Calculated properties

CdI₂, point defect Zn_Cd in a sheet, 1 in 16 | AM05 | electron affinity: 3.63 eV
AgSbS₂ (100) (space group P4mm), 11.0 Å film | DFT-HSE06 | electron affinity: 3.84 eV
InCa₄Sb (101) (space group P4/mmm), 12.9 Å film | DFT-r2SCAN | electron affinity: 2.27 eV
Pb₂SrTe₃ (101̄0) (space group P3̄m1), 11.9 Å film | HISS | electron affinity: 3.97 eV
ScSe₂ (001) (space group C2/m), 15.7 Å film | DFT-r2SCAN | electron affinity: 4.40 eV
Cs2PbF2Cl2 (space group I4/mmm), (100) surface, 4.9 Å film | DFT-r2SCAN | electron affinity: 0.86 eV
BiNiO₄ (110) (space group I4₁md), 4.7 Å film | DFT-PBEsol | electron affinity: 6.33 eV
KBS₂ (112̄0) (space group R3̄c), 7.8 Å film | DFT-r2SCAN | electron affinity: 1.31 eV
SnCd₂Cs₂Te₄ (010) (space group C2/m), 9.3 Å film | DFT-PBEsol | electron affinity: 2.80 eV
IrF₄ (100) (space group Fdd2), 14.0 Å film | HISS | electron affinity: 6.43 eV
HgP2 (space group P43212), (100) surface, 7.9 Å film | DFT-r2SCAN | electron affinity: 4.69 eV
ZnBeS₂ (112̄0) (space group Cm), 7.2 Å film | DFT-PBEsol | electron affinity: 3.28 eV
VLaO₄ (100) (space group P4/nbm), 11.5 Å film | r2SCAN+rVV10 | electron affinity: 4.04 eV
Li2SeI6 (space group R-3), sheet, 1 layer | HSE06+D3 | electron affinity: 4.32 eV
LiCs₂Sb (010) (space group Cmcm), 13.1 Å film | DFT-PBEsol | electron affinity: 2.53 eV
PbSbO₂I (110) (space group P2₁/m), 11.0 Å film | DFT-r2SCAN | electron affinity: 3.39 eV